HSE06 hybrid DFT predicts that the oxygen-phosphorus pair (OC–PSi) in 4H-silicon carbide (energetically preferred configuration in each charge state) (remark: not checked against measurements) has a change in formation energy at a hydrostatic volume change of -1.5% (charge +2, Fermi level at the valence band top) of -6 meV, a change in formation energy at a hydrostatic volume change of +1.5% (charge +2, Fermi level at the valence band top) of 6 meV, a change in formation energy at -2% biaxial strain in the (001) plane (charge +2, Fermi level at the valence band top) of 250 meV, a change in formation energy at +2% biaxial strain in the (001) plane (charge +2, Fermi level at the valence band top) of 46 meV, a change in formation energy at -1% strain under uniaxial stress along [100] in the most favourable orientation (charge +2, Fermi level at the valence band top) of 64 meV and a change in formation energy at +1% strain under uniaxial stress along [100] in the most favourable orientation (charge +2, Fermi level at the valence band top) of -1 meV.